Calculated properties

Crystal & Space group & Method & Remark & Bulk over shear modulus & Longitudinal sound speed [km/s] & Transverse sound speed [km/s] & Mean sound speed [km/s] & Debye temperature [K] & Minimum lattice thermal conductivity [W/(m K)] \\
\hline
KCd(NO2)3 & R3, no. 146 & r2SCAN & - & 2.74 & 4.05 & 2.00 & 2.25 & 280 & 0.78 \\
LuPtP & P-6m2, no. 187 & r2SCAN & metallic, and in good metals electrons carry most of the heat & 2.98 & 4.13 & 1.99 & 2.23 & 253 & 0.65 \\
La2Pt2Ge & Immm, no. 71 & r2SCAN & metallic, and in good metals electrons carry most of the heat & 3.42 & 3.68 & 1.69 & 1.90 & 200 & 0.49 \\
BaYMn2O5 & P4/mmm, no. 123 & r2SCAN+U & metallic, and in good metals electrons carry most of the heat & 1.82 & 6.36 & 3.58 & 3.98 & 503 & 1.4 \\